Calculated properties

1. orthorhombic (Pca2_1) Hf0.5Zr0.5O2(001) ferroelectric capacitor with Mo(110) electrodes at zero bias, 8 cation planes thick, ordered alloy, bcc Mo strained to fit the film, abrupt single-domain model, polarization counted from cubic fluorite, with 1 O added for each outermost cation at its top interface, polarized toward the top interface: TASK on r2SCAN+rVV10 geometries (remark: not checked against measurements) change in electron barrier height at the top interface relative to the stoichiometric interface 0.09 eV